DFT results

Within evGW@r²SCAN, Na₂RuO₂Cl₄ (space group I4/mmm) is found to have a calculated band-gap energy of 4.83 eV.
Within r²SCAN+D3(BJ), Sn₄S₆TeSe (space group P3m1) is found to have a calculated band-gap energy of 0.99 eV.
Within DFT-PBEsol, BiSAt (space group P2₁/m) is found to have a lowest ω_opt(Γ) (< 0 if imaginary) of 33.20 cm⁻¹, an average ε_∞ of 9.423 and a direction-averaged n(0) of 3.070.
Within DFT-r2SCAN, WAlS₄ (space group C2/m) is found to have an E_form of -0.80 eV/atom.